DFT results

formula & case & method & remark & infrared intensity per cell, sum of the two in-plane polarizations [km/mol] \\
\hline
amorphous InGaZnO$_4$ with a surface OH density of 6.9 nm⁻² & band of the symmetric Si-Cl stretch of Cl bonded to Si (mixed with the skeletal bend at Si bonded to two Cl, O and Si; the 3rd highest in wavenumber of 3 such; one mode per cell) at the reacting site before the step O-Si(SiCl3)Cl2* + H2O → O-Si(SiCl3)Cl(OH)* + HCl (earlier: Si2Cl6 binds at O-H and loses Cl as HCl; SiCl3 = trichlorosilyl), lateral cell size 1.2 nm² & PBEsol & not checked against measurements; one small patch, and a learned potential made the glass; rough, from few k-points & 13 \\